{"compound": "tetragonal Zr4FeCo", "space_group": "I422, tetragonal", "method": "r²SCAN", "unit-cell parameter a [Å]": 6.260, "cell parameter along the c axis [Å]": 5.670}
{"compound": "tetragonal PtZn3", "space_group": "I4/mmm, tetragonal", "method": "r²SCAN", "unit-cell parameter a [Å]": 3.740, "cell parameter along the c axis [Å]": 7.970, "calculated density [g/cm^3]": 11.65, "mean nearest-neighbour (NN) spacing [Å]": 2.645, "shortest interatomic distance d_min [Å]": 2.645}